Computed values

r2SCAN+rVV10 predicts that NO on an isolated monolayer of MoS2 (coverage 0.72 per nm², intact) has a closest nonbonded contact between adsorbate N and surface S of 3.13 angstrom and a largest adsorption-induced change in N-O bond length of 0.000 angstrom.